With PBE+D3(BJ), we obtain for tetragonal rutile tin dioxide a lowest optical phonon at the zone centre (negative if imaginary) of 74.90 cm⁻¹.
Calculations on HfRh3 (Pm-3m) with LAK yield a density of states within about 0.2 eV of the Fermi level of 0.798 states/eV per atom and a mean Fermi velocity of 4.654 10⁵ m/s.
With LDA, we obtain for BaCaTi2O6 (P4/mmm) (biaxially strained by +1.2% in the (110) plane) a lattice constant a of 3.888 Å, a lattice constant c of 7.833 Å, a density of 5.176 g/cm³, a mean distance to the nearest neighbour of 2.089 Å, a shortest distance from Ba to its first shell of neighbours of 2.722 Å and a longest distance from Ba to its first shell of neighbours of 2.839 Å.
With GGA-PBEsol, we obtain for MoAg (Cmmm) (uniaxial [100] strain of -2.4%) a lowest optical phonon at the zone centre (negative if imaginary) of 69.23 cm⁻¹.